Computed values

formula	symmetry	theory	remark	result
Cd₂SnSiAs₄	I4̄2m, #121	GGA-PBEsol	-	elastic constant C33 88.72 GPa; elastic constant C44 33.61 GPa; Poisson's ratio (Hill average) 0.319; longitudinal speed of sound in a polycrystal 4.138 km/s; transverse speed of sound in a polycrystal 2.135 km/s; elastic Debye temperature 241.0 K
Zr2MoAu	P4/mmm	HISS	doubtful: differences from other cells or methods may come from unequal k-meshes, smearings or other settings	lowest optical phonon at the zone centre (negative if imaginary) 84.95 cm⁻¹